crystal & space group & functional & average of the 4 shortest interatomic distances from the Hf site [Å] \\
\hline
Hf1 N4 Si2 & No. 6 & PBEsol & 2.007 \\